compound  space group  method  remark  magnetic moment per atom [Bohr magnetons per atom]
Tl2In  P21/m, No. 11  optB86b-vdW  -  0.00
strontium peroxide (SrO2)  Pa-3, No. 205  r²SCAN  -  0.00
WB2S4  P63/mmc, No. 194  r2SCAN+rVV10  -  0.00
L12 lanthanum tristannide  Pm-3m, No. 221  r2SCAN+rVV10  -  0.00
BiTa3Se6  P63/mcm, No. 193  HSE  -  0.00
In4PbBi3  P4mm, No. 99  r2SCAN+rVV10  -  0.00
NaTl6In7S14  R-3, No. 148  r²SCAN  -  0.00
bulk Janus 3R-molybdenum sulfide selenide  -  vdW-DF-cx  -  0.00
Zr7NbN8  Fm-3m, No. 225  r²SCAN  -  0.00
BiCuTeSe  R3m, No. 160  HSE  -  0.00
CuGaSi2P4  I-42m, No. 121  HSE06+D3  -  0.00
Zn2TiNbO6  R-3, No. 148  r²SCAN  -  0.00
Sr4PdPt4Cd  C2/m, No. 12  r²SCAN  -  0.00
Ga4N3  C2/m, No. 12  HSE  -  0.00
PbHgO3  P63/mmc, No. 194  r²SCAN  -  0.00
Cu6Cd3Sb4Se12  R3, No. 146  r²SCAN  -  0.00
Ca6AgIn2  P42/mnm, No. 136  r²SCAN  -  0.00
Pr2MgNiO6  P21/c, No. 14  GGA-PBEsol  4f moments left out  0.00
YAgO2  P21/c, No. 14  r²SCAN  -  0.00
Ga3BN2  P21/c, No. 14  HSE  -  0.00
Se6O11F2  C2  r2SCAN+D4  -  0.00
Chevrel-phase LaMo6Se8  -  r²SCAN  the magnetic order is undecided  0.05
Sr2YbMgSi2O8  P21/c, No. 14  r²SCAN  -  0.00
NaPbZrVO6  R3m  r²SCAN  -  0.00
Ge3N4  R-3m  HSE06+D3  -  0.00
CaGa2P2  P2/m, No. 10  r²SCAN  -  0.00
W3O6(P2O7)  Pnma, No. 62  r2SCAN+rVV10  -  0.04
BeMoOF4  P4/n  r2SCAN+U+rVV10  the magnetic order is undecided  0.29
In4Ge4O13F  F-43m  r²SCAN  -  0.00
BeAl3As3Te  Pmn21, No. 31  HSEsol  -  0.00
Sc3Pd  Cmcm, No. 63  r²SCAN  the magnetic order is undecided  0.39
Li2InGa2Si2As  P3m1  r2SCAN+rVV10  -  0.00